DFT results

the Boltzmann equation for a metal (on r2SCAN's electron-phonon coupling, with PBEsol's spin-orbit correction) run on Sc5SiTe5 [C2/m] finished: electron MFP at 300 K (r²SCAN, incl. SOC correction if any) = 10.0 nm, phonon-limited electrical resistivity at 300 K = 38.49 uOhm cm, ρ(300 K) for 8 nm × 8 nm wire (r2SCAN, SOC-corrected where applicable) = 55.7 uOhm cm, electron Drude lifetime τD at T = 300 K from r2SCAN, with spin–orbit correction if any = 20.3 fs, ratio of worst-direction to best-direction resistivity in r2SCAN, after any SOC correction = 1.24, ρph(300 K) along the best-conducting direction (r2SCAN, SOC-corrected where applicable) = 34.52 uOhm cm
r2SCAN+rVV10 run on HgMoO4 [C2/c] finished: compression modulus = 82 GPa
Boltzmann equation in r2SCAN run on MgGa10O16 [R3m] finished: wave-like tunneling fraction of the lattice thermal conductivity at 300 K calculated with r2SCAN = 7.67 %, max-to-min anisotropy ratio of the phonon thermal conductivity at 300 K from r²SCAN BTE calculations = 1.08, lowest directional κL at 300 K (r2SCAN, phonon BTE) = 12.63 W/(m K), mean fractional phonon linewidth ⟨Γ/ω⟩ at T = 300 K from r²SCAN = 1.7 %, r2SCAN BTE lattice thermal conductivity at 300 K, averaged over x, y and z = 12.96 W/(m K)
r2SCAN run on Mn3Ga2Al [Cmmm] finished: ρ = 6.54 g/cc, formation energy with respect to competing phases = 0 meV atom⁻¹, E_coh = 3.43 eV/atom, density of states at the Fermi level = 0.34 per eV per atom